Computed values

Formula  Symmetry  System  lab value  Method  Result
monoclinic ordered GeTe₀.₅S₁.₅  #5  under uniaxial strain of +1% in the [010] direction  -  AM05  strong optical absorption onset E_onset at 10 μm⁻¹ 2.138 eV; power reflection coefficient at 589 nm 31.92 %; refractive index at 589 nm 3.550; k (589 nm) 0.392; refractive index at 193 nm 1.866; k (193 nm) 1.880
SrGe3Te4  Pm  on the lattice of BaGe3Te4  -  revTPSS  strong optical absorption onset E_onset at 10 μm⁻¹ 1.129 eV; power reflection coefficient at 589 nm 46.34 %; refractive index at 589 nm 4.272; k (589 nm) 2.013; refractive index at 193 nm 1.101; k (193 nm) 1.906
PbBPO5  P3221  -  -  DFT-r2SCAN  strong optical absorption onset E_onset at 10 μm⁻¹ 5.514 eV; power reflection coefficient at 589 nm 9.389 %; refractive index at 589 nm 1.883; k (589 nm) 0.000; refractive index at 193 nm 2.389; k (193 nm) 0.511
SrPbSn2O6  I-42m  -  -  r²SCANh  strong optical absorption onset E_onset at 10 μm⁻¹ 4.873 eV; power reflection coefficient at 589 nm 12.93 %; refractive index at 589 nm 2.123; k (589 nm) 0.000; refractive index at 193 nm 2.509; k (193 nm) 1.082
HfO3  Cmcm  -1% biaxial strain in the (010) plane  -  rev-vdW-DF2  strong optical absorption onset E_onset at 10 μm⁻¹ 5.501 eV; power reflection coefficient at 589 nm 12.97 %; refractive index at 589 nm 2.126; k (589 nm) 0.000; refractive index at 193 nm 3.038; k (193 nm) 0.437
tetragonal Cs₅AuO₂Se  #123  -  -  B1WC  strong optical absorption onset E_onset at 10 μm⁻¹ 3.698 eV; power reflection coefficient at 589 nm 9.562 %; refractive index at 589 nm 1.895; k (589 nm) 0.000; refractive index at 193 nm 1.736; k (193 nm) 1.054
cubic perovskite KNbO₃  -  under uniaxial strain of -0.5% in the [001] direction  unstrained KNbO3 (Amm2): refractive index 2.3  DFT-HSE06  strong optical absorption onset E_onset at 10 μm⁻¹ 3.732 eV; power reflection coefficient at 589 nm 15.06 %; refractive index at 589 nm 2.268; k (589 nm) 0.000; refractive index at 193 nm 2.130
orthorhombic La₄GeZrO₁₀  #38  constrained to the La₄HfZrO₁₀ lattice  -  DFT-PBEsol  strong optical absorption onset E_onset at 10 μm⁻¹ 4.402 eV; power reflection coefficient at 589 nm 13.74 %; refractive index at 589 nm 2.178; k (589 nm) 0.000; refractive index at 193 nm 2.142; k (193 nm) 1.108
AlB4N3P2  R3m  -  -  GW (G₀W₀@HSE06)  strong optical absorption onset E_onset at 10 μm⁻¹ 5.393 eV; power reflection coefficient at 589 nm 18.12 %; refractive index at 589 nm 2.482; k (589 nm) 0.000; refractive index at 193 nm 3.399; k (193 nm) 0.651
xenotime-type LuPO₄  -  -  refractive index 1.855 (at 589 nm, along c)  DFT-r2SCAN  strong optical absorption onset E_onset at 10 μm⁻¹ 7.382 eV; power reflection coefficient at 589 nm 8.187 %; refractive index at 589 nm 1.802; k (589 nm) 0.000; refractive index at 193 nm 2.092; k (193 nm) 0.000
trigonal Zn₆STe₅  #156  -  -  rSCAN  strong optical absorption onset E_onset at 10 μm⁻¹ 3.061 eV; power reflection coefficient at 589 nm 25.46 %; refractive index at 589 nm 3.035; k (589 nm) 0.076; refractive index at 193 nm 1.677; k (193 nm) 2.502
CsSrBi  P4/nmm  at 1 GPa  -  DFT-PBEsol  strong optical absorption onset E_onset at 10 μm⁻¹ 1.740 eV; power reflection coefficient at 589 nm 36.38 %; refractive index at 589 nm 3.802; k (589 nm) 0.919; refractive index at 193 nm 0.962; k (193 nm) 0.977
orthorhombic PF₃  #40  -  -  DD-RSH-CAM  strong optical absorption onset E_onset at 10 μm⁻¹ 11.27 eV; power reflection coefficient at 589 nm 2.089 %; refractive index at 589 nm 1.338; k (589 nm) 0.000; refractive index at 193 nm 1.389; k (193 nm) 0.000
tetragonal Ca₄Zr₃O₁₀  #139  -  -  DFT-HSE06  strong optical absorption onset E_onset at 10 μm⁻¹ 5.870 eV; power reflection coefficient at 589 nm 10.54 %; refractive index at 589 nm 1.961; k (589 nm) 0.000; refractive index at 193 nm 2.722; k (193 nm) 0.446
rhombohedral ScSiO  #166  constrained to the YSiO lattice  -  mBJ  strong optical absorption onset E_onset at 10 μm⁻¹ 1.449 eV; power reflection coefficient at 589 nm 36.93 %; refractive index at 589 nm 3.646; k (589 nm) 1.240; refractive index at 193 nm 1.972; k (193 nm) 1.885
orthorhombic AgInS₂  -  -  AgInS2 (chalcopyrite, I-42d): refractive index 2.5  DFT-HSE06  strong optical absorption onset E_onset at 10 μm⁻¹ 3.053 eV; refractive index at 193 nm 2.605; k (193 nm) 1.447
cubic Sr₄Ga₆O₁₂S  #217  -  -  DFT-PBEsol  strong optical absorption onset E_onset at 10 μm⁻¹ 4.159 eV; power reflection coefficient at 589 nm 9.303 %; refractive index at 589 nm 1.878; k (589 nm) 0.000; refractive index at 193 nm 1.707; k (193 nm) 0.564
rhombohedral Ca₆W₂N₆O  #148  -  -  r²SCAN+rVV10  strong optical absorption onset E_onset at 10 μm⁻¹ 1.972 eV; power reflection coefficient at 589 nm 25.01 %; refractive index at 589 nm 2.849; k (589 nm) 0.618; refractive index at 193 nm 1.796; k (193 nm) 1.435
Ga2F3  C2/m  -  -  evGW@r²SCAN  strong optical absorption onset E_onset at 10 μm⁻¹ 5.338 eV; power reflection coefficient at 589 nm 9.050 %; refractive index at 589 nm 1.861; k (589 nm) 0.000; refractive index at 193 nm 2.262; k (193 nm) 0.938
In4Al2Sb3As3  P-4m2  -  -  DFT-HSE06  strong optical absorption onset E_onset at 10 μm⁻¹ 1.968 eV; power reflection coefficient at 589 nm 36.27 %; refractive index at 589 nm 3.915; refractive index at 193 nm 1.024; k (193 nm) 2.448
2H-WTe₂  -  under an applied pressure of 1 GPa  -  rev-vdW-DF2  strong optical absorption onset E_onset at 10 μm⁻¹ 1.368 eV; power reflection coefficient at 589 nm 47.56 %; refractive index at 589 nm 4.854; k (589 nm) 1.659; refractive index at 193 nm 1.638; k (193 nm) 2.165
orthorhombic Ta₂O₅  #62  constrained to the V₂O₅ lattice  unstrained Ta2O5 (phase not stated): refractive index 2.28 (at 400 nm)  DFT-PBEsol  strong optical absorption onset E_onset at 10 μm⁻¹ 4.094 eV; power reflection coefficient at 589 nm 14.44 %; refractive index at 589 nm 2.226; k (589 nm) 0.000; refractive index at 193 nm 2.148; k (193 nm) 0.904
SeOCl2  P21/m  at 2 GPa  -  r²SCAN+D3(BJ)  strong optical absorption onset E_onset at 10 μm⁻¹ 3.503 eV; power reflection coefficient at 589 nm 16.05 %; refractive index at 589 nm 2.337; k (589 nm) 0.000; refractive index at 193 nm 1.190; k (193 nm) 0.711
Ca3N2  P63/mmc  -  -  DFT-HSE06  strong optical absorption onset E_onset at 10 μm⁻¹ 3.132 eV; power reflection coefficient at 589 nm 16.35 %; refractive index at 589 nm 2.358; k (589 nm) 0.000; refractive index at 193 nm 1.242; k (193 nm) 0.946